DFT results

HSE06 hybrid DFT run on silicon vacancy (V_Si) in the vicinity of the Si(001)-Si₂N₂O interface, 3.5 Å from interface 1 on the Si side (remark: one site in one model; one charge is only metastable; this method missed its lab check) finished: Fermi energy relative to the Si VBM at which charge states -2 and -3 are equally stable = 1.53 eV
HISS run on H interstitial close to the Si(001)/Al₂O₃ interface, 0.8 Å into the Si from interface 1, the upper (001) face of Si against Al2O3, bonded to 1 O at charge +1, bonded to 1 Si at charge -1 (remark: one site in one model; one charge is only metastable; its depth differs with its charge; the same calculation in HSE06 missed its lab check) finished: Fermi energy relative to the Si VBM at which charge states +1 and 0 are equally stable = 1.96 eV